Computed values

Q: What does HISS give for a substitutional Pb impurity at the In site (12-fold site) in BaPt4In6 in P-6m2 (substitution level 1/18)?
A: The near-Fermi-level density of states (DOS, window half-width ≈ 0.4 eV) is 0.273 states/eV per atom.

Q: What does DFT (PBEsol) give for P substituting for N (next to 6 Ti) in VTiCN in R3m (1 in 8)?
A: The near-Fermi-level density of states (DOS, window half-width ≈ 0.4 eV) is 0.483 states/eV per atom.